DFT results

interstitial H near the interface of amorphous HfO2 on amorphous InGa3Zn2O8 (4.9 Å into the amorphous InGa3Zn2O8 from interface 1, bonded to 1 O at charge +1, bonded to 1 Ga + 1 Zn at charge -1) was studied in HSE06 hybrid DFT (remark: one site in one model; shallow levels aren't counted; its depth differs with its charge), where its stable charge q between the valence and conduction band edges of a-InGa3Zn2O8 equals 1 e. Si on Ga's site near the interface of amorphous Al2O3 on amorphous InGa3Zn2O8 (2.0 Å into the amorphous InGa3Zn2O8 from interface 1) was studied in r2SCAN meta-GGA (remark: one site in one model; shallow levels aren't counted), where its stable charge q between the valence and conduction band edges of a-InGa3Zn2O8 equals 1 e.